Computed values

wurtzite ZnO in P63mc, Co on Zn's site, neutral, 3 unpaired electrons, 1e20 defects/cm³ | PBEsol (partly with r²SCAN force constants) + T-matrix and Boltzmann transport (remark: the same calculation in r2SCAN missed its lab check; leaves out scattering by the defect's spin or reorientation; the change in the bonds probably reaches beyond the atoms calculated; the longest shear waves are probably too slow; sensitive to a small gap between the defect's levels) | ⟨τ_ph-def⁻¹⟩ at 0.5 THz (mass difference only): 0.00012 ns⁻¹ | ⟨τ_ph-def⁻¹⟩ at 1 THz (mass difference only): 0.0019 ns⁻¹